Compound & Case & Method & Remark & Solution energy relative to bixbyite Y$_{2}$O$_{3}$ and monoclinic ZrO$_{2}$ [eV per Y] \\
\hline
vacuum-separated ZrO$_{2}$ ($\bar{1}$11) slab containing 6 cation layers and constructed from the monoclinic structure (space group P21/c) & 2 H$_{2}$O adsorbed per face, 2 Y for Zr and 1 O vacancy per 44 Å² cell, dopants in the outermost cation layer & LDA on r2SCAN+rVV10 geometries & not checked against measurements & -0.228 \\